Computed values

At the MACE-MPA-0+D3(BJ) (machine-learned potential) level, BaSr2O3 (Immm) shows a shear modulus (Hill average) of 50.29 GPa, a Young's modulus (Hill average) of 125.8 GPa, a Poisson's ratio (Hill average) of 0.250, a longitudinal speed of sound in a polycrystal of 5.288 km/s, a transverse speed of sound in a polycrystal of 3.053 km/s and an elastic Debye temperature of 381.6 K.

According to SevenNet-l3i5 (machine-learned potential), hexagonal MgAl₂B₆ (P6/mmm, no. 191) has a shear modulus (Hill average) of 54.57 GPa, a Young's modulus (Hill average) of 148.3 GPa, an elastic constant C11 of 437.1 GPa, an elastic constant C12 of 150.1 GPa, an elastic constant C13 of 35.37 GPa and an elastic constant C33 of 313.2 GPa.

At the PBEsol level, monoclinic AgHg₂GaSeS₃ (Cm, no. 8) shows a shear modulus (Hill average) of 17.63 GPa, a Young's modulus (Hill average) of 48.27 GPa, a highest zone-centre vibration of the computed cell of 321.9 cm⁻¹, an energy of mixing from AgHg2GaSe4 and AgHg2GaS4 in the I-42m structure of 2.744 meV/atom, a Poisson's ratio (Hill average) of 0.369 and a longitudinal speed of sound in a polycrystal of 3.608 km/s.

According to PET-OMAD-S (machine-learned potential), monoclinic Pt₂Pd₅ (C2/m, no. 12) has a shear modulus (Hill average) of 46.91 GPa, a Young's modulus (Hill average) of 131.5 GPa, a Poisson's ratio (Hill average) of 0.402, a longitudinal speed of sound in a polycrystal of 4.375 km/s, a transverse speed of sound in a polycrystal of 1.771 km/s and an elastic Debye temperature of 244.1 K.

According to MACE-MPA-0 (machine-learned potential), tetragonal LaSc₂Al₃ (P4/mmm, no. 123) has a shear modulus (Hill average) of 34.43 GPa, a Young's modulus (Hill average) of 88.28 GPa, an elastic constant C11 of 81.66 GPa, an elastic constant C12 of 55.37 GPa, an elastic constant C13 of 61.10 GPa and an elastic constant C33 of 92.49 GPa.

At the PET-OMAD-S (machine-learned potential) level, orthorhombic Hf₂Zn₃ (Cmcm, no. 63) shows a shear modulus (Hill average) of 60.34 GPa, a Young's modulus (Hill average) of 152.8 GPa, a Poisson's ratio (Hill average) of 0.266, a longitudinal speed of sound in a polycrystal of 4.154 km/s, a transverse speed of sound in a polycrystal of 2.345 km/s and an elastic Debye temperature of 303.6 K.

According to PET-OMat-S (machine-learned potential), tetragonal Ru₂PtNiAl₄ (P4/mmm, no. 123) has a shear modulus (Hill average) of 94.10 GPa, a Young's modulus (Hill average) of 240.6 GPa, an elastic constant C11 of 274.8 GPa, an elastic constant C12 of 144.7 GPa, an elastic constant C13 of 116.7 GPa and an elastic constant C33 of 323.5 GPa.

According to EAM (force field), tetragonal TaTiW₂Mo₂ (I4/mmm, no. 139) has a shear modulus (Hill average) of 103.8 GPa, a Young's modulus (Hill average) of 271.2 GPa, a highest zone-centre vibration of the computed cell of 284.8 cm⁻¹, an energy of mixing from TaW3Mo2 and TaTi3Mo2 in the P4/mmm structure of 68.14 meV/atom, a Poisson's ratio (Hill average) of 0.306 and a longitudinal speed of sound in a polycrystal of 5.284 km/s.